Calculated properties

ZrCl4 on an initially clean (100) surface of MgO, intact molecule, surface coverage 0.71 nm^-2; r2SCAN+rVV10 (remark: a bond of the surface opens); length of the shortest adsorbate-to-surface Cl-Mg bond: 2.73 angstrom; length of the shortest adsorbate-to-surface Zr-O bond: 1.92 angstrom; maximum adsorption-induced Zr–Cl bond length change: 0.123 angstrom